Relaxed structures from a DFT study of As on Si's site next to interstitial C in SiC (P63mc)

They can include metastable forms and reference structures, such as a clean host or a free molecule. Learned potentials proposed many of the starting structures, and made any amorphous part.

A periodic cell (AsC201Si199, net moment 1 μB), relaxed in DD-r2SCAN (15.1% exact exchange):
401
Lattice="15.3472 0 0 -7.6736 13.291 0 0 0 20.0951" pbc="T T T"
Si 9.208 0.001 -0.002
Si -1.535 2.662 -0.002
Si 1.534 2.662 0
Si 4.604 2.662 -0.002
Si -0.001 5.32 -0.001
Si 3.07 5.32 -0.001
Si 1.534 7.976 -0.001
Si 0 10.634 -0.001
Si 3.069 10.634 -0.001
C -0.001 0.009 1.88
C 3.07 0.009 1.88
C 6.14 0.005 1.882
C 9.208 0.002 1.884
C 12.276 0.005 1.882
C -1.536 2.665 1.883
C 1.534 2.665 1.884
C 4.605 2.665 1.883
C 7.675 2.663 1.884
C 10.741 2.663 1.884
C -3.072 5.323 1.883
C -0.001 5.322 1.884
C 3.07 5.322 1.884
C 6.141 5.323 1.883
C 9.208 5.33 1.882
C -4.598 7.991 1.864
C -1.535 7.98 1.881
C 1.534 7.978 1.884
C 4.604 7.98 1.881
C 7.667 7.991 1.864
C -6.139 10.646 1.873
C -3.066 10.642 1.876
C 0 10.636 1.884
C 3.069 10.636 1.884
C 6.135 10.642 1.876
Si -0.001 1.78 2.511
Si 3.07 1.78 2.511
Si 6.137 1.776 2.507
Si 9.208 1.772 2.505
Si 12.279 1.776 2.507
Si -1.537 4.437 2.512
Si 1.534 4.437 2.512
Si 4.606 4.437 2.512
Si 7.674 4.437 2.507
Si 10.742 4.437 2.507
Si -3.073 7.098 2.506
Si -0.002 7.094 2.511
Si 3.07 7.094 2.511
Si 6.141 7.098 2.506
Si 9.208 7.123 2.48
Si 1.534 9.749 2.512
Si -4.604 9.763 2.499
Si -1.536 9.752 2.509
Si 4.605 9.752 2.509
Si 7.672 9.763 2.499
Si -6.139 12.416 2.506
Si -3.07 12.413 2.506
Si -0.001 12.407 2.511
Si 3.07 12.407 2.511
Si 6.139 12.413 2.506
C 9.208 7.153 4.345
C -0.003 1.785 4.403
C 3.072 1.785 4.403
C 6.138 1.775 4.4
C 9.208 1.763 4.402
C 12.278 1.775 4.4
C -1.541 4.439 4.402
C 1.534 4.439 4.402
C 4.61 4.439 4.402
C 7.681 4.433 4.407
C 10.735 4.433 4.407
C -3.076 7.099 4.398
C -0.003 7.094 4.402
C 3.072 7.094 4.402
C 6.145 7.099 4.398
C 1.534 9.748 4.403
C -4.603 9.778 4.384
C -1.538 9.753 4.4
C 4.607 9.753 4.4
C 7.672 9.778 4.384
C -6.139 12.425 4.396
C -3.072 12.417 4.394
C -0.002 12.404 4.404
C 3.071 12.404 4.404
C 6.141 12.417 4.394
Si 9.208 5.392 4.944
Si 0 0.013 5.02
Si 3.069 0.013 5.02
Si 7.677 2.649 4.999
Si 10.739 2.649 4.999
Si -1.538 2.668 5.025
Si 1.534 2.668 5.024
Si 4.607 2.668 5.025
Si -0.003 5.322 5.022
Si 3.072 5.322 5.022
Si 6.146 5.327 5.022
Si 12.27 5.327 5.022
Si -4.601 8.016 5.007
Si -1.539 7.98 5.023
Si 1.534 7.975 5.023
Si 4.608 7.98 5.023
Si 7.67 8.016 5.007
Si -3.07 10.649 5.018
Si -0.002 10.63 5.025
Si 3.071 10.63 5.025
Si 6.138 10.649 5.018
Si -6.139 10.656 5.014
Si -1.54 13.288 5.018
Si 1.534 13.279 5.027
Si 4.608 13.288 5.018
C 9.208 5.768 6.732
C 0 0.016 6.905
C 3.069 0.016 6.905
C 7.604 2.53 6.891
C 10.812 2.53 6.891
C 1.534 2.667 6.908
C 4.615 2.665 6.912
C 13.801 2.665 6.912
C -0.006 5.318 6.906
C 3.074 5.318 6.906
C 6.164 5.324 6.904
C 12.252 5.324 6.904
C -1.537 7.979 6.907
C 1.534 7.97 6.907
C 4.606 7.979 6.907
C -4.566 8.091 6.885
C 7.634 8.091 6.885
C -0.004 10.622 6.91
C 3.073 10.622 6.91
C -6.139 10.67 6.899
C -3.065 10.661 6.9
C 6.134 10.661 6.9
C -1.561 13.256 6.901
C 1.534 13.259 6.918
C 4.63 13.256 6.901
Si 7.63 0.782 7.55
Si 10.787 0.782 7.55
Si 1.534 0.896 7.536
Si 4.602 0.887 7.54
Si 13.814 0.887 7.54
Si -0.004 3.548 7.538
Si 3.072 3.548 7.538
Si -1.541 6.205 7.537
Si 1.534 6.2 7.537
Si 4.609 6.205 7.537
Si 7.617 6.354 7.525
Si 10.799 6.354 7.525
Si -3.05 8.911 7.535
Si 0 8.851 7.538
Si 3.069 8.851 7.538
Si 6.119 8.911 7.535
Si 9.208 8.907 7.529
Si -4.602 11.537 7.534
Si -1.542 11.505 7.539
Si 1.534 11.488 7.543
Si 4.611 11.505 7.539
Si 7.671 11.537 7.534
Si 6.145 3.55 7.558
Si 12.271 3.55 7.558
As 9.208 3.115 7.712
C 9.208 4.876 7.807
C 7.65 0.824 9.436
C 10.766 0.824 9.436
C 1.534 0.888 9.427
C 4.605 0.882 9.43
C 13.811 0.882 9.43
C -0.004 3.541 9.428
C 3.073 3.541 9.428
C 6.161 3.533 9.443
C 12.255 3.533 9.443
C -1.533 6.196 9.424
C 1.534 6.195 9.426
C 4.602 6.196 9.424
C 7.628 6.264 9.411
C 10.788 6.264 9.411
C 0 8.849 9.427
C 3.069 8.849 9.427
C -3.063 8.875 9.425
C 6.132 8.875 9.425
C 9.208 8.875 9.423
C -4.603 11.525 9.426
C -1.54 11.501 9.43
C 1.534 11.494 9.431
C 4.609 11.501 9.43
C 7.672 11.525 9.426
C 9.208 3.291 9.632
Si 9.208 5.253 9.752
Si 1.534 2.657 10.049
Si -0.002 5.314 10.048
Si 3.071 5.314 10.048
Si 6.15 5.327 10.046
Si 12.266 5.327 10.047
Si -1.539 7.971 10.046
Si 1.534 7.966 10.049
Si 4.608 7.971 10.046
Si -6.139 10.639 10.047
Si 0.002 0.001 10.051
Si 3.067 0.001 10.051
Si 7.624 2.561 10.139
Si 10.792 2.561 10.139
Si 4.606 2.654 10.054
Si 13.81 2.654 10.054
Si -4.6 7.995 10.056
Si 7.669 7.994 10.056
Si -3.073 10.63 10.053
Si -0.004 10.617 10.052
Si 3.073 10.617 10.052
Si 6.142 10.63 10.053
Si -1.553 13.258 10.062
Si 1.534 13.258 10.059
Si 4.622 13.258 10.062
C 9.208 5.289 11.846
C 1.534 2.656 11.932
C 4.603 2.652 11.937
C 13.813 2.652 11.937
C -0.002 5.312 11.932
C 3.071 5.312 11.932
C 6.142 5.311 11.927
C 12.274 5.311 11.927
C -4.606 7.976 11.933
C -1.537 7.969 11.93
C 1.534 7.968 11.932
C 4.606 7.969 11.93
C 7.675 7.976 11.933
C -6.139 10.634 11.932
C -3.074 10.628 11.936
C -0.002 10.624 11.935
C 3.071 10.624 11.935
C 6.143 10.628 11.936
C -7.673 13.289 11.935
C -4.606 13.289 11.935
C -1.544 13.278 11.944
C 1.534 13.277 11.94
C 4.613 13.278 11.944
C 7.65 2.624 11.988
C 10.766 2.624 11.988
Si 7.692 4.43 12.536
Si 10.724 4.43 12.536
Si 9.208 7.05 12.519
Si 0.002 1.77 12.563
Si 3.067 1.77 12.563
Si 6.121 1.755 12.592
Si 9.208 1.754 12.584
Si 12.295 1.755 12.592
Si -1.54 4.427 12.559
Si 1.534 4.429 12.56
Si 4.609 4.427 12.559
Si -3.075 7.083 12.555
Si -0.002 7.084 12.559
Si 3.071 7.084 12.559
Si 6.144 7.083 12.555
Si -4.61 9.741 12.563
Si -1.539 9.74 12.561
Si 1.534 9.739 12.562
Si 4.608 9.74 12.561
Si 7.679 9.741 12.563
Si -6.139 12.403 12.562
Si -3.076 12.396 12.568
Si -0.004 12.394 12.568
Si 3.073 12.394 12.568
Si 6.145 12.396 12.568
C 7.675 4.425 14.44
C 10.741 4.425 14.44
C -3.07 7.085 14.446
C -0.001 7.086 14.449
C 3.07 7.086 14.449
C 6.139 7.085 14.446
C 9.208 7.077 14.43
C 0.001 1.771 14.453
C 3.067 1.771 14.453
C 6.129 1.762 14.471
C 9.208 1.762 14.465
C 12.287 1.762 14.471
C -1.536 4.427 14.45
C 1.534 4.429 14.451
C 4.605 4.427 14.45
C -4.607 9.744 14.452
C -1.537 9.743 14.451
C 1.534 9.743 14.452
C 4.606 9.743 14.451
C 7.676 9.744 14.452
C -6.139 12.404 14.452
C -3.073 12.4 14.456
C -0.002 12.4 14.457
C 3.071 12.4 14.457
C 6.142 12.4 14.456
Si -1.531 2.657 15.078
Si 1.534 2.658 15.073
Si 4.6 2.657 15.078
Si 7.671 2.657 15.071
Si 10.745 2.657 15.071
Si -0.002 5.314 15.07
Si 3.07 5.314 15.07
Si 6.143 5.312 15.064
Si 9.208 5.311 15.061
Si 12.273 5.312 15.064
Si -1.537 7.97 15.068
Si 1.534 7.971 15.07
Si 4.606 7.97 15.068
Si 7.679 7.967 15.059
Si 10.737 7.967 15.059
Si -6.139 10.631 15.071
Si -3.073 10.628 15.072
Si -0.001 10.627 15.073
Si 3.07 10.627 15.073
Si 6.141 10.628 15.072
Si -7.672 13.29 15.074
Si -4.606 13.29 15.074
Si -1.539 13.284 15.081
Si 1.534 13.284 15.079
Si 4.608 13.284 15.081
C 9.208 5.315 16.95
C 7.675 7.973 16.947
C 10.741 7.973 16.947
C 0 0.001 16.957
C 3.069 0.001 16.957
C -1.533 2.659 16.96
C 1.534 2.66 16.957
C 4.602 2.659 16.96
C 7.673 2.658 16.957
C 10.743 2.658 16.957
C 0 5.316 16.955
C 3.069 5.316 16.955
C 6.14 5.315 16.951
C 12.277 5.315 16.951
C -1.535 7.973 16.952
C 1.534 7.973 16.955
C 4.604 7.973 16.952
C -6.139 10.634 16.954
C -3.07 10.632 16.955
C 0 10.63 16.956
C 3.069 10.63 16.956
C 6.139 10.632 16.955
C -1.535 13.288 16.962
C 1.534 13.288 16.961
C 4.604 13.288 16.962
Si 1.534 0.888 17.584
Si 4.604 0.887 17.585
Si 7.673 0.886 17.584
Si 10.743 0.886 17.584
Si 13.812 0.887 17.585
Si 0 3.546 17.585
Si 3.068 3.546 17.585
Si 6.139 3.546 17.583
Si 9.208 3.546 17.581
Si 12.277 3.546 17.583
Si -1.537 6.202 17.58
Si 1.534 6.202 17.583
Si 4.605 6.202 17.58
Si 7.675 6.202 17.577
Si 10.741 6.202 17.577
Si -3.07 8.86 17.576
Si -0.001 8.859 17.582
Si 3.07 8.859 17.582
Si 6.139 8.86 17.576
Si 9.208 8.861 17.575
Si -4.604 11.52 17.581
Si -1.535 11.517 17.584
Si 1.534 11.516 17.585
Si 4.603 11.517 17.584
Si 7.673 11.52 17.581
C 1.534 0.891 19.474
C 4.605 0.89 19.475
C 7.674 0.889 19.475
C 10.742 0.889 19.475
C 13.811 0.89 19.475
C 0 3.548 19.475
C 3.069 3.548 19.475
C 6.139 3.548 19.474
C 9.208 3.548 19.473
C 12.277 3.548 19.474
C -1.536 6.205 19.472
C 1.534 6.204 19.474
C 4.605 6.205 19.472
C 7.673 6.207 19.469
C 10.743 6.207 19.469
C -3.067 8.865 19.465
C 0 8.862 19.473
C 3.069 8.862 19.473
C 6.136 8.865 19.465
C 9.208 8.866 19.465
C -4.603 11.524 19.47
C -1.533 11.521 19.473
C 1.534 11.52 19.475
C 4.602 11.521 19.473
C 7.672 11.524 19.47
Si -0.001 0.005 20.092
Si 3.069 0.005 20.092
Si 6.14 0.003 20.093
Si 12.276 0.003 20.093
Si 7.674 2.662 20.092
Si 10.742 2.662 20.092
Si -3.071 5.321 20.091
Si 6.14 5.321 20.091
Si 9.208 5.322 20.089
Si -4.601 7.982 20.081
Si -1.536 7.978 20.091
Si 4.604 7.978 20.091
Si 7.67 7.982 20.081
Si -6.139 10.639 20.086
Si -3.068 10.637 20.088
Si 6.137 10.637 20.088

A periodic cell (AsC201Si199, charge -1), relaxed in DD-r2SCAN (15.1% exact exchange):
401
Lattice="15.3472 0 0 -7.6736 13.291 0 0 0 20.0951" pbc="T T T"
Si -0.001 0.004 -0.001
Si 3.07 0.004 -0.002
Si 6.14 0.002 -0.002
Si 9.208 0 -0.001
Si 12.276 0.002 -0.001
Si -1.536 2.662 -0.001
Si 1.535 2.662 0.001
Si 4.605 2.662 -0.001
Si -0.001 5.319 0
Si 3.07 5.319 0
Si 6.141 5.32 -0.001
Si 1.535 7.976 0
Si 4.605 7.977 -0.002
Si 0 10.633 0
Si 3.069 10.633 0.001
C -0.001 0.008 1.881
C 3.07 0.008 1.881
C 6.141 0.003 1.881
C 9.209 -0.001 1.883
C 12.276 0.003 1.882
C -1.536 2.663 1.882
C 1.535 2.663 1.884
C 4.605 2.663 1.881
C 7.675 2.66 1.881
C 10.742 2.66 1.879
C -3.07 5.322 1.88
C 0 5.32 1.883
C 3.071 5.32 1.883
C 6.142 5.321 1.883
C 9.209 5.33 1.88
C -4.595 7.991 1.861
C -1.535 7.979 1.881
C 1.536 7.976 1.884
C 4.606 7.978 1.882
C 7.667 7.99 1.862
C -6.139 10.643 1.874
C -3.066 10.641 1.876
C 0.001 10.634 1.884
C 3.07 10.634 1.884
C 6.137 10.64 1.878
Si -0.001 1.779 2.513
Si 3.071 1.779 2.513
Si 6.138 1.775 2.508
Si 9.209 1.771 2.506
Si 12.278 1.775 2.509
Si -1.537 4.436 2.513
Si 1.535 4.436 2.513
Si 4.608 4.435 2.514
Si 7.677 4.434 2.512
Si 10.743 4.434 2.507
Si -3.073 7.096 2.509
Si -0.001 7.092 2.513
Si 3.072 7.092 2.514
Si 6.145 7.095 2.512
Si 9.21 7.124 2.481
Si 1.535 9.748 2.514
Si 4.607 9.749 2.513
Si -4.603 9.761 2.502
Si -1.536 9.75 2.512
Si 7.673 9.758 2.507
Si -6.139 12.413 2.509
Si -3.07 12.411 2.508
Si 0 12.405 2.513
Si 3.07 12.405 2.513
Si 6.14 12.41 2.509
C 9.212 7.161 4.336
C -0.003 1.783 4.403
C 3.072 1.783 4.403
C 6.137 1.771 4.396
C 9.21 1.759 4.398
C 12.278 1.773 4.399
C -1.54 4.437 4.401
C 1.535 4.437 4.402
C 4.611 4.435 4.4
C 7.685 4.428 4.406
C 10.736 4.428 4.396
C -3.076 7.097 4.399
C -0.002 7.092 4.402
C 3.074 7.092 4.403
C 6.148 7.095 4.4
C 1.535 9.746 4.404
C 4.608 9.75 4.402
C -4.601 9.777 4.385
C -1.538 9.751 4.401
C 7.672 9.77 4.391
C -6.14 12.422 4.397
C -3.071 12.415 4.394
C -0.001 12.402 4.404
C 3.071 12.401 4.404
C 6.14 12.414 4.396
Si -0.001 0.011 5.022
Si 3.069 0.011 5.022
Si 7.678 2.644 5.002
Si -1.54 2.666 5.026
Si 1.535 2.666 5.025
Si 4.61 2.666 5.028
Si 10.737 2.651 5.003
Si -0.003 5.32 5.024
Si 3.076 5.319 5.024
Si 6.153 5.323 5.028
Si 12.265 5.322 5.024
Si 9.213 5.402 4.954
Si -4.603 8.013 5.016
Si -1.54 7.977 5.026
Si 1.536 7.973 5.025
Si 4.613 7.976 5.028
Si 7.676 8.002 5.031
Si -3.07 10.647 5.021
Si -0.002 10.628 5.027
Si 3.073 10.628 5.027
Si 6.141 10.644 5.024
Si -6.14 10.65 5.019
Si -1.539 13.287 5.02
Si 1.535 13.278 5.029
Si 4.608 13.288 5.021
C 9.25 5.8 6.695
C -0.001 0.014 6.906
C 3.068 0.014 6.906
C 7.605 2.504 6.881
C 10.8 2.537 6.889
C 1.535 2.666 6.908
C 4.62 2.662 6.913
C 13.799 2.662 6.911
C -0.004 5.317 6.906
C 3.076 5.317 6.906
C 6.155 5.315 6.898
C 12.262 5.316 6.903
C -1.536 7.977 6.908
C 1.536 7.968 6.908
C 4.607 7.977 6.91
C -4.557 8.101 6.889
C 7.633 8.064 6.905
C -0.003 10.619 6.911
C 3.073 10.619 6.911
C -6.14 10.665 6.901
C -3.062 10.662 6.902
C 6.133 10.658 6.904
C -1.562 13.251 6.902
C 1.536 13.253 6.917
C 4.625 13.258 6.903
Si 7.632 0.779 7.545
Si 10.779 0.794 7.546
Si 1.534 0.894 7.535
Si 4.604 0.886 7.538
Si 13.812 0.886 7.538
Si -0.006 3.547 7.536
Si 3.078 3.546 7.536
Si -1.544 6.2 7.536
Si 1.537 6.197 7.536
Si 4.619 6.201 7.533
Si 7.665 6.259 7.535
Si 10.783 6.338 7.495
Si 0 8.848 7.537
Si 3.073 8.848 7.538
Si -3.052 8.911 7.536
Si 6.13 8.898 7.539
Si 9.202 8.892 7.53
Si -4.603 11.532 7.533
Si -1.542 11.504 7.539
Si 1.536 11.487 7.542
Si 4.611 11.505 7.539
Si 7.67 11.533 7.533
Si 6.168 3.552 7.554
Si 12.261 3.551 7.555
As 9.189 3.164 7.705
C 9.055 4.887 7.806
C 7.649 0.824 9.435
C 10.763 0.829 9.435
C 1.534 0.889 9.427
C 4.606 0.883 9.43
C 13.81 0.884 9.43
C -0.005 3.542 9.427
C 3.073 3.542 9.427
C 6.164 3.537 9.442
C 12.254 3.534 9.441
C -1.534 6.196 9.424
C 1.534 6.195 9.426
C 4.6 6.197 9.424
C 7.614 6.295 9.439
C 10.785 6.268 9.391
C 0 8.85 9.427
C -3.062 8.878 9.426
C 3.068 8.85 9.428
C 6.126 8.885 9.43
C 9.207 8.88 9.427
C -4.603 11.527 9.426
C -1.54 11.502 9.43
C 1.534 11.495 9.431
C 4.606 11.506 9.431
C 7.671 11.527 9.427
C 9.205 3.295 9.627
Si 9.192 5.259 9.695
Si 0.001 0.002 10.049
Si 3.068 0.002 10.048
Si 1.535 2.659 10.047
Si 4.611 2.659 10.049
Si 13.806 2.658 10.05
Si -0.004 5.316 10.045
Si 3.073 5.316 10.045
Si 6.157 5.338 10.045
Si 12.254 5.332 10.037
Si -4.603 7.989 10.047
Si -1.542 7.971 10.044
Si 1.534 7.967 10.047
Si 4.61 7.972 10.044
Si -6.139 10.639 10.045
Si -0.004 10.618 10.05
Si 7.627 2.567 10.133
Si 10.785 2.569 10.132
Si 7.663 8.005 10.063
Si -3.074 10.63 10.051
Si 3.072 10.619 10.05
Si 6.139 10.635 10.052
Si -1.552 13.26 10.059
Si 1.533 13.262 10.055
Si 4.618 13.263 10.059
C 0 0.001 11.935
C 3.068 0 11.935
C 1.534 2.658 11.932
C 4.602 2.654 11.937
C 13.812 2.654 11.936
C -0.003 5.313 11.931
C 3.07 5.313 11.932
C 6.14 5.313 11.931
C 9.207 5.292 11.856
C 12.271 5.313 11.924
C -1.538 7.97 11.93
C 1.534 7.969 11.932
C 4.605 7.971 11.932
C 7.674 7.986 11.945
C 10.74 7.977 11.931
C -6.14 10.637 11.934
C -3.075 10.629 11.937
C -0.003 10.625 11.935
C 3.071 10.625 11.935
C 6.142 10.632 11.938
C -1.544 13.279 11.944
C 1.534 13.279 11.94
C 4.611 13.281 11.944
C 7.649 2.626 11.988
C 10.764 2.627 11.986
Si 7.695 4.435 12.533
Si 10.718 4.435 12.532
Si 9.206 7.049 12.517
Si 0.001 1.773 12.561
Si 3.067 1.772 12.561
Si 6.121 1.758 12.589
Si 9.207 1.758 12.58
Si 12.292 1.759 12.589
Si -1.544 4.43 12.555
Si 1.534 4.43 12.558
Si 4.61 4.43 12.558
Si -3.079 7.084 12.551
Si -0.004 7.085 12.557
Si 3.072 7.085 12.557
Si 6.146 7.086 12.555
Si -4.611 9.74 12.56
Si -1.54 9.74 12.559
Si 1.534 9.74 12.56
Si 4.608 9.741 12.56
Si 7.678 9.745 12.567
Si -6.139 12.405 12.561
Si -3.077 12.397 12.566
Si -0.005 12.396 12.565
Si 3.072 12.396 12.565
Si 6.144 12.399 12.567
C -1.537 4.428 14.448
C 7.674 4.426 14.442
C 10.741 4.426 14.442
C -3.071 7.085 14.445
C -0.001 7.086 14.449
C 3.069 7.086 14.449
C 6.138 7.086 14.448
C 9.208 7.08 14.432
C 0.001 1.772 14.452
C 3.067 1.772 14.453
C 6.128 1.763 14.471
C 9.207 1.763 14.465
C 12.286 1.764 14.47
C 1.534 4.43 14.45
C 4.604 4.427 14.451
C -4.607 9.745 14.451
C -1.537 9.744 14.451
C 1.534 9.744 14.451
C 4.605 9.744 14.452
C 7.675 9.748 14.456
C -6.139 12.406 14.453
C -3.074 12.401 14.456
C -0.002 12.401 14.456
C 3.07 12.401 14.456
C 6.141 12.402 14.457
Si 0.001 0 15.073
Si 3.067 0 15.073
Si -1.532 2.658 15.076
Si 1.534 2.659 15.071
Si 4.6 2.658 15.077
Si 7.671 2.658 15.07
Si 10.744 2.659 15.069
Si -0.003 5.315 15.068
Si 3.07 5.315 15.069
Si 6.143 5.312 15.063
Si 9.208 5.312 15.058
Si 12.271 5.312 15.062
Si -1.538 7.97 15.066
Si 1.534 7.971 15.069
Si 4.606 7.971 15.068
Si 7.679 7.968 15.059
Si 10.736 7.967 15.058
Si -6.139 10.632 15.071
Si -3.073 10.629 15.07
Si -0.002 10.628 15.071
Si 3.07 10.628 15.072
Si 6.141 10.63 15.072
Si -1.539 13.285 15.079
Si 1.534 13.286 15.077
Si 4.607 13.285 15.079
C 9.208 5.315 16.949
C 7.674 7.974 16.948
C 10.742 7.974 16.947
C 0 0.002 16.957
C 3.069 0.002 16.957
C -1.533 2.66 16.959
C 1.534 2.66 16.956
C 4.602 2.659 16.96
C 7.673 2.658 16.956
C 10.743 2.658 16.956
C -3.07 5.316 16.951
C -0.001 5.316 16.954
C 3.069 5.316 16.955
C 6.139 5.316 16.952
C -1.535 7.973 16.951
C 1.534 7.973 16.954
C 4.604 7.973 16.953
C -6.139 10.635 16.955
C -3.07 10.633 16.954
C 0 10.63 16.956
C 3.069 10.631 16.957
C 6.138 10.633 16.956
C -1.535 13.288 16.961
C 1.534 13.288 16.96
C 4.604 13.288 16.961
Si 1.534 0.888 17.584
Si 4.604 0.887 17.585
Si 7.673 0.886 17.584
Si 10.742 0.886 17.584
Si 13.812 0.887 17.585
Si 0 3.546 17.585
Si 3.069 3.546 17.585
Si 6.139 3.546 17.583
Si 9.208 3.546 17.58
Si 12.277 3.546 17.582
Si -1.537 6.202 17.58
Si 1.534 6.202 17.583
Si 4.606 6.202 17.581
Si 7.675 6.202 17.577
Si 10.741 6.202 17.576
Si -3.07 8.86 17.576
Si -0.001 8.859 17.582
Si 3.07 8.859 17.583
Si 6.139 8.86 17.577
Si 9.208 8.861 17.576
Si -4.604 11.52 17.582
Si -1.535 11.517 17.584
Si 1.534 11.516 17.585
Si 4.603 11.517 17.585
Si 7.673 11.52 17.582
C 1.535 0.89 19.474
C 4.605 0.889 19.474
C 7.675 0.888 19.474
C 10.742 0.887 19.473
C 13.811 0.889 19.474
C 0 3.547 19.475
C 3.069 3.547 19.475
C 6.139 3.547 19.474
C 9.208 3.548 19.472
C 12.277 3.547 19.473
C -1.535 6.204 19.471
C 1.535 6.204 19.473
C 4.605 6.204 19.473
C 7.673 6.206 19.468
C 10.743 6.206 19.467
C -3.066 8.865 19.464
C 0.001 8.861 19.473
C 3.069 8.861 19.473
C 6.136 8.865 19.465
C 9.208 8.866 19.465
C -4.603 11.523 19.471
C -1.532 11.521 19.473
C 1.535 11.518 19.475
C 4.602 11.521 19.474
C 7.672 11.523 19.471
Si 7.675 2.661 20.093
Si 10.742 2.661 20.091
Si -3.071 5.321 20.092
Si 9.208 5.322 20.091
Si -4.6 7.982 20.082
Si -1.535 7.977 20.092
Si 7.67 7.982 20.083
Si -6.139 10.637 20.089
Si -3.068 10.636 20.09
Si 6.138 10.636 20.091
